crystal & symmetry & case & measured & theory & computed E$_g$ [eV] \\
\hline
CdScSe$_2$ & P4/mmm, #123 & - & - & MS1 & 0.00 \\
SrAg4 & I4/mmm & - & - & r²SCAN & 0.00 \\
Pt5GaP & P4/mmm & -4.5% uniaxial strain along [110] & - & rMS-RPBEl & 0.00 \\
AgCuCdGeS$_4$ & I-4, #82 & - & - & PBE0-1/3 & 2.96 \\
zinc-blende InP & F-43m & +2.4% shear strain between [110] and [001] & unstrained InP (cubic (-43m), F-43m): band gap 1.35 eV & LDA & 0.42 \\
KCd2BO3BrCl & R3 & on the lattice of RbCd2BO3BrCl & - & HSE06 & 4.03 \\
CoTeI & Pmmn, #59 & ε_[100] = +2.4%, uniaxial & - & HSE06 & 0.00 \\
LaYO$_3$ & P-3m1, #164 & ε_[0001] = -1%, uniaxial & - & r²SCAN & 4.43 \\